Computed values

crystal, space group, system, functional, remark, result
monoclinic Fr2ZnTe2, C2/c, "As incorporated on the Te sublattice, 1 in 12", r2SCAN+D3(BJ)-ATM, -, total magnetic moment per cell 1 μB; largest on-site spin moment 0.417 μB
hexagonal LaPd6Si4, P-6m2, "Ge incorporated on the Si sublattice (9-fold site), 1 in 12", rev-vdW-DF2, -, density of states within about 0.4 eV of the Fermi energy 0.448 states/eV per atom
rhombohedral CsBrF6 (cesium hexafluorobromate(V)), R-3m, "I incorporated on the Br sublattice, 1 in 4", r2SCAN, doubtful, substitution energy -3.64 eV
rhombohedral Ga3AlAs3Sb, R3m, "P incorporated on the As sublattice (site 2 of 3), 1 in 12", HSE06, doubtful: it includes the strain energy of another functional's geometry, substitution energy 0.06 eV
Sc2SbTe, P63/mmc, "(11-20) surface, 10.2 Å film", LDA, -, WF 4.12 eV
A15 Mo3Ir, -, "Ti incorporated on the Mo sublattice, 1 in 24", HISS, -, density of states within about 0.4 eV of the Fermi energy 0.742 states/eV per atom
tetragonal Rh8Al(110) slab, I4/mmm, 5.7 Å film, r2SCAN+D3(BJ), doubtful: it includes the strain energy of another functional's geometry, γ_surf 2.81 J m-2
Ca4ZnCu5Al2, Amm2, -, r2SCAN, -, average volume per atom 18.3 A^3/atom
orthorhombic TiBrI2, Amm2, "Pb incorporated on the Ti sublattice, 1 in 8", r2SCAN+D3(BJ), -, a-axis lattice constant 6.547 Å; lattice parameter b 11.99 Å; average nearest-neighbor distance at the 7-coordinate dopant site 3.145 Å; relative variation of the volume per atom 4.289 %
Cd3Zn5Se8, Pmm2, "neutral H interstitial, 32-atom cell", r2SCAN, -, maximum host-atom displacement 0.145 Å
tetragonal Mg2RuPt9, P4/mmm, "neutral B interstitial, 24-atom cell", HSE12s, -, density of states within about 0.4 eV of the Fermi energy 0.619 states/eV per atom
tetragonal LaAgO, P4/nmm, -, PBEsol, without LO-TO splitting, highest optical phonon frequency at Γ 441 cm^-1
BaCrS3, P63/mmc, "(10-10) surface, 17.1 Å film", PBEsol, -, ⟨d_NN⟩ 2.497 Å; film thickness measured between the outermost atomic centers 15.19 Å; shortest interatomic contact 2.309 Å
MgSc4Ir2Cu, R-3m, -, HISS, -, density of states within about 0.4 eV of the Fermi energy 0.500 states/eV per atom
tetragonal MgAg2SnSe4, I-42m, -, HSE06, -, theoretical occupied-unoccupied gap 1.024 eV
tetragonal Mn5Fe3Co4Sn2Si2, I-42m, -, PBEsol, -, net spin moment 0.94 μ_B/atom
Cd2SeTe, I-42d, -, SevenNet-l3i5 (machine-learned potential), -, modulus of rigidity (Hill average) 12.45 GPa; isotropic Young's modulus in the Voigt–Reuss–Hill (VRH) scheme 33.58 GPa; elastic stiffness coefficient c11 46.53 GPa; elastic stiffness coefficient c12 32.20 GPa; elastic stiffness coefficient c13 32.37 GPa; elastic stiffness coefficient c33 47.04 GPa
CrNiN2, I-42d, "(110) surface, 4.5 Å film", r2SCAN, doubtful: it includes the strain energy of another functional's geometry, γ_surf 1.81 J m-2
cubic Ba2ZnSn, Fm-3m, "Ca incorporated on the Ba sublattice, 1 in 16", GAM, -, theoretical occupied-unoccupied gap 0.000 eV
tetragonal Ag4Cu(100) slab, P4/nmm, 11.4 Å film, r2SCAN+D3(BJ), -, density of states within about 0.2 eV of the Fermi energy 0.297 states/eV per atom
tetragonal VNbO4(100) slab, P-421m, 4.7 Å film, PBEsol, -, theoretical energy gap 0.00 eV
tetragonal La4YGa5(101) slab, P4/mmm, 14.4 Å film, PBEsol, doubtful, density of states within about 0.2 eV of the Fermi energy 0.636 states/eV per atom
trigonal Nb3TiC2Ge2, P3m1, "neutral C interstitial, 32-atom cell", PBEsol, -, density of states within about 0.4 eV of the Fermi energy 0.429 states/eV per atom
trigonal MgZr6Bi2, P31m, -, HSE06, -, density of states within about 0.4 eV of the Fermi energy 0.533 states/eV per atom